Computed values

rev-vdW-DF2 run on clean (100) face of silicon with p(2×2)-ordered buckled dimers, band of the symmetric C-H stretch of CH3 bonded to Si (3 modes per cell) at the reacting site after the step SiMe3(NMe2) → SiMe3* + NMe2*, 1.2 nm² surface cell (remark: not checked against measurements; the product may have lower forms) finished: infrared intensity (per cell, field normal to the surface) = 5.2 km/mol
r2SCAN+rVV10 run on β-Si3N4(0001) functionalized with NH2 at 6.0/nm² and NH at 6.0/nm², band of the symmetric N-H stretch of weakly hydrogen-bonded NH2 bonded to Si (2 modes per cell) at the reacting site before the step N-H* + SiMe3Cl → N-SiMe2Cl* + CH4, 1.5 nm² surface cell (remark: not checked against measurements) finished: infrared intensity (per cell, field normal to the surface) = 0.0 km/mol